DFT results

We ran HSE on tetragonal Ca5SeS4 (I4/mmm) and found that its theoretical least direct gap is 3.31 eV.

We ran HSE on orthorhombic lead(II) zirconate and found that its theoretical least direct gap is 3.86 eV.

When Li3NdP2 (P-3m1) is calculated with HSE (remark: 4f levels left out), the theoretical least direct gap is 1.39 eV and the theoretical band gap with spin-orbit coupling is 0.62 eV.

When wurtsalt ZnZrN2 is calculated with r²SCAN, the theoretical least direct gap is 3.10 eV.

We ran HSE on tetragonal CuC2H4SI (P4/n) and found that its theoretical least direct gap is 2.76 eV.

We ran HSE on α-dizirconium oxide phosphate and found that its theoretical least direct gap is 6.23 eV and its theoretical band gap with spin-orbit coupling is 6.05 eV.

When MgCdS2 (P-4m2) is calculated with r2SCAN+rVV10, the theoretical least direct gap is 2.61 eV.

Measurements on ZnTe (cubic, F-43m) find a band gap of 2.28 eV (300 K, direct) and a band gap of 2.26 eV (300 K). We ran HSE on hexagonal zinc telluride (P6422) and found that its theoretical least direct gap is 1.43 eV and its theoretical band gap with spin-orbit coupling is 1.27 eV.